DFT results

According to r2SCAN, ZnIn8Sn2 (C2/m, monoclinic) (remark: elastically unstable) has an elastic constant C46 of -0.7 GPa.
According to r2SCAN+rVV10, C14H15NO3S (P21, monoclinic) has an elastic constant C11 of 13.3 GPa, an elastic constant C12 of 8.0 GPa, an elastic constant C13 of 8.6 GPa, an elastic constant C22 of 21.2 GPa, an elastic constant C23 of 9.6 GPa and an elastic constant C33 of 20.4 GPa.
According to r2SCAN, Ti6Nb2Al (C2/m, monoclinic) has an elastic constant C46 of -4.3 GPa.
According to r2SCAN+rVV10, CuC2O2N2H10Cl2 (P-1, triclinic) has an elastic constant C45 of 0.2 GPa, an elastic constant C46 of -6.1 GPa and an elastic constant C56 of -0.9 GPa.
At the r2SCAN+U+rVV10 level, C6H20CoN2O12 (P-1, triclinic) shows an elastic constant C44 of 12.7 GPa, an elastic constant C55 of 6.0 GPa, an elastic constant C66 of 6.6 GPa, an elastic constant C14 of 0.8 GPa, an elastic constant C15 of -1.5 GPa and an elastic constant C16 of 0.0 GPa.
According to r2SCAN+U, CoGaAlO4 (P41, tetragonal) has an elastic constant C11 of 371 GPa, an elastic constant C12 of 117 GPa, an elastic constant C13 of 165 GPa, an elastic constant C33 of 295 GPa, an elastic constant C44 of 128 GPa and an elastic constant C66 of 77.0 GPa.
According to r2SCAN, Rh7Bi (Fm-3m) has an elastic constant C11 of 344 GPa, an elastic constant C12 of 184 GPa and an elastic constant C44 of 143 GPa.
According to r2SCAN+U, Sr4CuFe3O12 (Im-3m, cubic) has an elastic constant C11 of 247 GPa, an elastic constant C12 of 99.2 GPa and an elastic constant C44 of 101 GPa.
At the r2SCAN level, MgNiRuIn (F-43m) shows an elastic constant C11 of 203 GPa, an elastic constant C12 of 111 GPa and an elastic constant C44 of 95.7 GPa.
At the r2SCAN level, VWMo (I4mm, tetragonal) shows an elastic constant C11 of 471 GPa, an elastic constant C12 of 157 GPa, an elastic constant C13 of 165 GPa, an elastic constant C33 of 473 GPa, an elastic constant C44 of 94.3 GPa and an elastic constant C66 of 94.2 GPa.
At the r2SCAN level, ScRuRhSi2 (I-4m2, tetragonal) shows an elastic constant C11 of 294 GPa, an elastic constant C12 of 140 GPa, an elastic constant C13 of 108 GPa, an elastic constant C33 of 293 GPa, an elastic constant C44 of 69.8 GPa and an elastic constant C66 of 133 GPa.
At the r2SCAN level, Y2Ag3SbSe6 (C2/m, monoclinic) shows an elastic constant C44 of 21.6 GPa, an elastic constant C55 of 22.9 GPa, an elastic constant C66 of 19.3 GPa, an elastic constant C15 of 8.3 GPa, an elastic constant C25 of 1.6 GPa and an elastic constant C35 of 10.0 GPa.
According to r2SCAN+rVV10, K4P21I (Cmcm, orthorhombic) has an elastic constant C11 of 90.2 GPa, an elastic constant C12 of 11.0 GPa, an elastic constant C13 of 7.2 GPa, an elastic constant C22 of 23.9 GPa, an elastic constant C23 of 5.5 GPa and an elastic constant C33 of 62.1 GPa.
According to r2SCAN, Ca2Ir2Zn3 (C2/m, monoclinic) has an elastic constant C11 of 97.8 GPa, an elastic constant C12 of 35.1 GPa, an elastic constant C13 of 37.6 GPa, an elastic constant C22 of 155 GPa, an elastic constant C23 of 89.2 GPa and an elastic constant C33 of 114 GPa.
At the r2SCAN+U level, Ba4Co3NbO12 (P1) shows an elastic constant C44 of 51.2 GPa, an elastic constant C55 of 45.1 GPa, an elastic constant C66 of 79.9 GPa, an elastic constant C14 of -2.7 GPa, an elastic constant C15 of -0.6 GPa and an elastic constant C16 of -0.3 GPa.
According to r2SCAN, La2ZnGe (P21/m, monoclinic) has an elastic constant C44 of 45.3 GPa, an elastic constant C55 of 24.5 GPa, an elastic constant C66 of 24.4 GPa, an elastic constant C15 of 2.3 GPa, an elastic constant C25 of 0.8 GPa and an elastic constant C35 of 2.1 GPa.